According to SevenNet-0 (machine-learned potential), Mo₂ZnC [No. 166] has a lowest optical phonon frequency at Γ (imaginary shown as negative) of 74.64 cm-1.
At the MS0 level, BeCu₂PbSe₄ [No. 121] shows an electronic DOS in a window of about ±0.2 eV centered on the Fermi energy of 0.331 states/eV per atom.